Calculated properties

At the HSE06 on r2SCAN geometries level, a Ga atom (bonded to 4 O; 3.61 Å from the defect) at an O vacancy (charge 0; the missing O was bonded to 3 Ga; nearest metals Ga at 1.6 Å, Ga at 1.6 Å, Ga at 1.9 Å, Ga at 3.4 Å and Ga at 3.5 Å) in Ga2O3 in the amorphous phase (remark: such values missed their lab check; a learned potential made the glass) shows a quadrupole coupling C_Q of ⁷¹Ga of 20.5 MHz.
At the RPBE level, a single Ru adatom at a B step (with a triangular microfacet), with Al in every third site of its edge, of Ru(0001) (remark: the same calculation in r2SCAN+rVV10 missed its lab check on barriers; functionals disagree on its spin; the added element's arrangement is assumed) shows a hopping barrier on the upper terrace of 0.782 eV, a hopping barrier along the step's foot of 0.611 eV, a barrier for descending the step by a hop, from its upper edge of 0.693 eV, a Ehrlich-Schwoebel barrier by a hop (descent saddle less terrace saddle) of 0.162 eV, a barrier for descending the step by exchange, from its upper edge of 0.312 eV and a Ehrlich-Schwoebel barrier by exchange (descent saddle less terrace saddle) of -0.218 eV.
At the r2SCAN+rVV10//PBE0-D3(BJ) level, the gas-phase reaction Rh(EtCp)(chd) → Rh(cyclo[CH2CHCHCHCHCH]) + cyclo[C(CH2CH3)CHCH2CHCH] (chd: 1,3-cyclohexadiene) (remark: not checked against measurements; a ground state's spin is unsure) shows a reaction enthalpy at 298 K of 365.2 kJ/mol.
According to ωB97M-V without VV10//ωB97X-D3(BJ), gaseous Te(OH)(OiPr) (name: hydroxo(isopropoxo)tellurium) (remark: not checked against measurements) has a mean static electronic polarizability of 13.0 Å³.
At the HSE06 on r2SCAN geometries level, an In atom (neighbours O at 2.08, 2.09, 2.13, 2.27 and 2.33 Å; nearest metal Zn at 2.93 Å; 2.43 Å from the defect) at an O vacancy (charge +1; the missing O was bonded to 3 In and 1 Ga; nearest metals Ga at 1.8 Å, In at 2.4 Å, In at 2.4 Å, In at 2.5 Å and Ga at 3.6 Å) in amorphous In-Ga-Zn-O (In:Ga:Zn = 2:1:2) (remark: not checked against measurements; a learned potential made the glass; this method's Ga and In couplings were 30 to 70% too small in two measured radicals; the isotropic part lacks core polarization; this form is never the stable one in HSE06) shows an isotropic ¹¹⁵In hyperfine coupling of 54.5 MHz, a principal ¹¹⁵In hyperfine value (smallest in size) of 46.5 MHz, a principal ¹¹⁵In hyperfine value (middle in size) of 47.7 MHz and a principal ¹¹⁵In hyperfine value (largest in size) of 69.2 MHz.
According to PBE0-D3(BJ), gaseous InEtCl2 has a dipole moment of 4.08 D, a HOMO energy of -8.17 eV, a calculated HOMO-LUMO gap of 6.48 eV, a zero-point energy of 175.5 kJ/mol, a standard entropy at 298 K of 390 J/(mol K) and a harmonic wavenumber of the strongest infrared band of 362 cm-1.
According to ωB97M(2)//PBE0-D3(BJ), the gas-phase reaction NbBr5 + H2O → NbBr4(OH) + HBr (remark: not checked against measurements; the barrier from the reactants' complex may be much higher) has an activation enthalpy at 298 K (one step, from separated reactants) of 21.9 kJ/mol.
According to rev-vdW-DF2, cleavage of bromine from surface-bound SiBr3N(CH3)2, with SiBr2N(CH3)2 and Br both staying adsorbed, on TaSi2(10-12) terminated by silicon (remark: not checked against measurements) has a reaction energy (each species adsorbed separately) of -1.61 eV.
According to DFT-HSE06, interstitial Be in diamond cubic Si (Fd-3m) (in its lowest form at each charge) has a transition level above valence band (+2/+1) of 0.39 eV, a pressure coefficient of the transition level's height above the valence band (+2/+1) of 5 meV/GPa and a pressure coefficient of the transition level's depth below the conduction band (+2/+1) of -23 meV/GPa.
At the r2SCAN+rVV10 level, an inhibitor layer of butylamine (bound by BuNH2 + OH* → C4H10N* + H2O) on OH-terminated amorphous SiO2 (4.1 OH nm⁻²) (1.45 nm² cell) (remark: this method missed its lab check on layers' densities and losses; one patch of a glass that a learned potential made; the full layer is unfavourable at 200 °C and 100 Pa; the slab has a lower form; this layer may not form) shows a reaction energy per added molecule (from 2.8 to 3.4 per nm²) of 0.37 eV and a reaction energy per added molecule (from 3.4 to 4.1 per nm²) of 0.93 eV.
According to r2SCAN+rVV10, the reaction BH3(g) → BH2* + H* (dissociative adsorption; BH2 goes to the C atom and H to the Si atom) at an atom of a step's edge and a top atom bonded to it (bare C and bare Si) on bilayer-stepped 4H-SiC(0001), otherwise H-saturated (2.62 nm² cell) (remark: the adsorbed state is at another site) has a zero-point correction to the adsorption energy before reaction of 0.12 eV.
At the DFT-PBEsol level, non-polar orthorhombic (Pbcn) HfO2 with La on 6.25% of the cation sites and compensating vacancies on 1.56% of the O sites, with the dopants filling adjacent cation planes in turn, normal to the polar phase's c axis (stress-free, Hf30La2O63 cell) (remark: not checked against measurements) shows an energy relative to the polar Pca21 phase of 59.4 meV per formula unit.